Simulation summary

* BaBi₂B₂O₇ in R32: r2SCAN electron effective mass 0.60 m_e
* TaVRu2 in P4/mmm, on the lattice of ZrVRu2: r2SCAN density of states within about 0.2 eV of the Fermi level 0.960 states/eV per atom, mean Fermi velocity 3.370 10⁵ m/s, spin polarisation near the Fermi level 75.92 %, largest spin moment on one atom 1.583 μB
* MgB₂C₂ in Pnnm: OFR2 volume 9.2 Å³/atom
* Mg4BiSbAs2O12 in Amm2: r2SCAN+D4 mean electronic relative permittivity 3.399, long-wavelength refractive index (mean over directions) 1.844
* MgAg₂SnSe₄ in I4̄2m, ε_biax = +1% in the (100) plane: PBEsol (remark: without LO-TO splitting) highest zone-center phonon 274 cm-1
* CuAu₂ in C2/m: r2SCAN+SOC computed band gap 0.00 eV
* InNiBi in F4̄3m: LDA density of states within about 0.4 eV of the Fermi level 0.472 states/eV per atom
* In₂Ga₂STeSe₂ in Pm: MGGAC electron effective mass 0.31 m_e